First-principles data

* Sm-doped polar orthorhombic HfO₂ (Pca2₁) with Sm on 6.25% of cation sites and charge-compensating vacancies on 1.56% of O sites, stress-free, one quasi-random Hf30Sm2O63 cell: r2SCAN+rVV10 mean Born effective charge of Sm 4.09 e, mean Born effective charge of Hf 5.18 e, mean Born effective charge of O -2.59 e